First-principles data

Formula & Symmetry & System & Theory & Remark & Highest-frequency Γ mode without LO–TO splitting [cm-1] \\
\hline
tetragonal Ge2SiSn & I-42d, tetragonal & +1% [001] uniaxial strain & PBE & without LO-TO splitting & 369 \\
cubic NiPd & Pm-3m, cubic & - & MEAM (force field) & without LO-TO splitting & 274 \\